At the a collision-limit estimate on CCSD(T)//PBE0-D3(BJ) with Lindemann falloff level, the gas-phase reaction cyclo[C(CH3)(SiI3)CHCHCHCH] → cyclo[C(CH3)(SiI2)CHCHCHCH] + I (remark: not checked against measurements) shows a log10 of an upper bound on the rate constant in s⁻¹ (300 °C, in 100 Pa of N2) of -9.4.

According to a collision-limit estimate on ωB97M-V//PBE0-D3(BJ) with Lindemann falloff, the gas-phase reaction CH3CH(CH3)NCCHNC(CH3)CH3 → CH3C(CH3)NCH + CH3CH(CH3)NC (remark: not checked against measurements) has a log10 of an upper bound on the rate constant in s⁻¹ (300 °C, in 100 Pa of N2) of 3.1.

At the a collision-limit estimate on ωB97M(2)//PBE0-D3(BJ) with Lindemann falloff level, the gas-phase reaction CH2CHOH → CH2CHO + H (remark: not checked against measurements) shows a log10 of an upper bound on the rate constant in s⁻¹ (300 °C, in 100 Pa of N2) of -16.3.

According to a collision-limit estimate on ωB97M(2)//PBE0-D3(BJ) with Lindemann falloff, the gas-phase reaction Cl2 → 2 Cl (remark: not checked against measurements) has a log10 of an upper bound on the rate constant in s⁻¹ (300 °C, in 100 Pa of N2) of -14.1.

At the a collision-limit estimate on ωB97M(2)//PBE0-D3(BJ) with Lindemann falloff level, the gas-phase reaction HiPr-amd → CH3CH(CH3)NHC(CH3)NCHCH3 + CH3 (HiPr-amd: N,N'-diisopropylacetamidine) (remark: not checked against measurements) shows a log10 of an upper bound on the rate constant in s⁻¹ (300 °C, in 100 Pa of N2) of -10.3.

According to a collision-limit estimate on CCSD(T)//PBE0-D3(BJ) with Lindemann falloff, the gas-phase reaction Mo(CH2CHCH2)Cp(CO)2 → MoCp(CO)2 + CH2CHCH2 (remark: not checked against measurements; a ground state's spin is unsure; the program warned about an electronic state) has a log10 of an upper bound on the rate constant in s⁻¹ (300 °C, in 100 Pa of N2) of -11.7.

According to a collision-limit estimate on CCSD(T)//PBE0-D3(BJ) with Lindemann falloff, the gas-phase reaction Ir(Me-amd)(CO)2 → Ir(Me-amd)(CO) + CO (Me-amd: N,N'-dimethylacetamidinate) (remark: not checked against measurements) has a log10 of an upper bound on the rate constant in s⁻¹ (300 °C, in 100 Pa of N2) of -6.5.

At the a collision-limit estimate on CCSD(T)//PBE0-D3(BJ) with Lindemann falloff level, the gas-phase reaction SiBr3N(CH3)2 → SiBr2N(CH3)2 + Br (remark: not checked against measurements) shows a log10 of an upper bound on the rate constant in s⁻¹ (300 °C, in 100 Pa of N2) of -17.2.

At the a collision-limit estimate on PBE0-D3(BJ) with Lindemann falloff level, the gas-phase reaction MoOI3 → MoI3 + O (remark: not checked against measurements) shows a log10 of an upper bound on the rate constant in s⁻¹ (300 °C, in 100 Pa of N2) of -35.8.

At the a collision-limit estimate on PBE0-D3(BJ) with Lindemann falloff level, the gas-phase reaction Ti(CH3)Cl3 → TiCl3 + CH3 (remark: not checked against measurements) shows a log10 of an upper bound on the rate constant in s⁻¹ (300 °C, in 100 Pa of N2) of -2.3.

According to a collision-limit estimate on CCSD(T)//PBE0-D3(BJ) with Lindemann falloff, the gas-phase reaction Ru(chd)(CO)3 → Ru(CO)3 + chd (chd: 1,3-cyclohexadiene) (remark: not checked against measurements) has a log10 of an upper bound on the rate constant in s⁻¹ (300 °C, in 100 Pa of N2) of -5.1.

According to a collision-limit estimate on PBE0-D3(BJ) with Lindemann falloff, the gas-phase reaction Cu(P(CH3)3)Cp → CuCp + P(CH3)3 (remark: not checked against measurements) has a log10 of an upper bound on the rate constant in s⁻¹ (300 °C, in 100 Pa of N2) of -1.5.

According to a collision-limit estimate on r2SCAN-D4//PBE0-D3(BJ) with Lindemann falloff, the gas-phase reaction CH2F2 → CHF2 + H (remark: not checked against measurements) has a log10 of an upper bound on the rate constant in s⁻¹ (300 °C, in 100 Pa of N2) of -22.7.

At the a collision-limit estimate on CCSD(T)//PBE0-D3(BJ) with Lindemann falloff level, the gas-phase reaction CH3CHCHCCH → CH2CHCHCCH + H (remark: not checked against measurements) shows a log10 of an upper bound on the rate constant in s⁻¹ (300 °C, in 100 Pa of N2) of -15.3.

According to a collision-limit estimate on CCSD(T)//PBE0-D3(BJ) with Lindemann falloff, the gas-phase reaction MoH2Cp2 → MoHCp2 + H (remark: not checked against measurements) has a log10 of an upper bound on the rate constant in s⁻¹ (300 °C, in 100 Pa of N2) of -9.2.

At the a collision-limit estimate on PBE0-D3(BJ) with Lindemann falloff level, the gas-phase reaction CH3CCN(CH3)CH3 → CH3N(CH3)CCCH2 + H (remark: not checked against measurements) shows a log10 of an upper bound on the rate constant in s⁻¹ (300 °C, in 100 Pa of N2) of -14.5.

According to a collision-limit estimate on ωB97M(2)//PBE0-D3(BJ) with Lindemann falloff, the gas-phase reaction Ru(cod)(CO)3 → Ru(cod)(CO)2 + CO (cod: 1,5-cyclooctadiene) (remark: not checked against measurements) has a log10 of an upper bound on the rate constant in s⁻¹ (300 °C, in 100 Pa of N2) of 5.0.

According to a collision-limit estimate on CCSD(T)//PBE0-D3(BJ) with Lindemann falloff, the gas-phase reaction Al(C2H5)2(dmap) → Al(C2H5)(dmap) + C2H5 (dmap: 1-dimethylamino-2-propoxide) (remark: not checked against measurements) has a log10 of an upper bound on the rate constant in s⁻¹ (300 °C, in 100 Pa of N2) of -10.5.

At the transition-state theory on CCSD(T)//PBE0-D3(BJ) with Lindemann falloff level, the gas-phase reaction Al(EtCp)I2 → AlHI2 + cyclo[C(CHCH3)CHCHCHCH] (remark: the same calculation in ωB97M-V missed its lab check on main-group rates; a bond opens before this saddle, over an unknown barrier) shows a log10 of an upper bound on the rate constant in s⁻¹ (300 °C, in 100 Pa of N2) of -4.2.

At the a collision-limit estimate on CCSD(T)//PBE0-D3(BJ) with Lindemann falloff level, the gas-phase reaction Al(C2H5)2(EtCp) → Al(cyclo[C(CH2)CHCHCHCH])(C2H5)2 + CH3 (remark: not checked against measurements) shows a log10 of an upper bound on the rate constant in s⁻¹ (300 °C, in 100 Pa of N2) of -9.6.

According to a collision-limit estimate on ωB97M-V//PBE0-D3(BJ) with Lindemann falloff, the gas-phase reaction CHCNH2 → CHCNH + H (remark: not checked against measurements) has a log10 of an upper bound on the rate constant in s⁻¹ (300 °C, in 100 Pa of N2) of -17.4.

At the a collision-limit estimate on PBE0-D3(BJ) with Lindemann falloff level, the gas-phase reaction WOCl3 → WCl3 + O (remark: not checked against measurements) shows a log10 of an upper bound on the rate constant in s⁻¹ (300 °C, in 100 Pa of N2) of -42.5.

According to a collision-limit estimate on PBE0-D3(BJ) with Lindemann falloff, the gas-phase reaction CH2CHNH2 → CH2CHNH + H (remark: not checked against measurements) has a log10 of an upper bound on the rate constant in s⁻¹ (300 °C, in 100 Pa of N2) of -16.5.

At the a collision-limit estimate on ωB97M(2)//PBE0-D3(BJ) with Lindemann falloff level, the gas-phase reaction CH3C(CH2)OH → CH3C(CH2)O + H (remark: not checked against measurements) shows a log10 of an upper bound on the rate constant in s⁻¹ (300 °C, in 100 Pa of N2) of -15.1.